DFT results

- Dy2Ni2SiGe2 (space group Cmcm, #63): PBE formation energy -0.8 eV/atom
- Ta2Nb3N5 (space group P-6m2, #187): SevenNet-l3i5 (machine-learned potential) formation energy -1.1 eV/atom
- SrYIr4C4 (space group F222, #22): PET-MAD-S 1.6 (machine-learned potential) formation energy 0.1 eV/atom
- TiNbN2 (space group P-6m2, #187): PBEsol formation energy -1.5 eV/atom
- InPbTe (space group R-3m, #166): MACE-MPA-0 (machine-learned potential) (remark: doubtful: it includes the strain energy of another functional's geometry) formation energy -0.1 eV/atom
- AlSn (space group R-3m): SevenNet-0 (machine-learned potential) formation energy 0.1 eV/atom
- Pb4SnSe5 (space group I4/mmm): PBEsol formation energy -0.5 eV/atom
- MgZnSSe (space group P3m1): PBEsol formation energy -1.0 eV/atom
- Pb3Zr2O7 (space group I4/mmm, #139): PBEsol formation energy -2.2 eV/atom
- Fe4Co (space group R-3m): MACE-MPA-0 (machine-learned potential) formation energy 0.0 eV/atom
- YReOs2Si2 (space group Cmmm, #65): PBE formation energy -0.4 eV/atom
- HfGe (space group Cmcm): PET-OMat-S (machine-learned potential) formation energy -0.5 eV/atom
- TaTiSi2 (space group Cmmm, #65): LDA formation energy -0.5 eV/atom
- ZnSiN2 (space group P-6m2): PBE+D3(BJ) formation energy 0.3 eV/atom
- Y3Sc3FeSb2 (space group Amm2, #38): PBEsol formation energy -0.6 eV/atom
- Sr2ZrGeO6 (space group Fm-3m): LDA (remark: doubtful: it includes the strain energy of another functional's geometry) formation energy -3.3 eV/atom
- NbS2 (space group P6_3/mmc, #194): PBE+D3(BJ) formation energy -1.2 eV/atom; vs observed: NbS2 (phase not stated): formation enthalpy = -356 kJ/mol (298.15 K)
- TiWO5 (space group Pmc2_1, #26): PBEsol formation energy -2.5 eV/atom
- PdNiAu2Sn4 (space group P-3m1): r²SCAN (remark: doubtful: it includes the strain energy of another functional's geometry) formation energy -0.3 eV/atom
- TaNb3As2P2 (space group Pmm2, #25): rSCAN (remark: doubtful: it includes the strain energy of another functional's geometry) formation energy -0.9 eV/atom
- MgSn2O5 (space group Cmcm, #63): LAK (remark: doubtful: it includes the strain energy of another functional's geometry) formation energy -2.2 eV/atom
- MgCd2HgS4 (space group Cm): MACE-MPA-0+D3(BJ) (machine-learned potential) formation energy -0.8 eV/atom
- NbAs (space group Fm-3m, #225): SevenNet-l3i5 (machine-learned potential) formation energy -0.4 eV/atom
- Cd4SSe3 (space group P3m1): LDA (remark: doubtful: it includes the strain energy of another functional's geometry) formation energy -0.6 eV/atom